Within r2SCAN+rVV10, the tetragonal Na₃CoO₂ (100) surface in P4₂/mnm, No. 136 (t_film = 13.9 Å) is found to have an electron affinity of 1.61 eV. the tetragonal MgZn₂Se₃ (100) surface in I4̄m2, No. 119 (t_film = 10.1 Å) was studied in vdW-DF3-opt1, where its electron affinity equals 4.09 eV.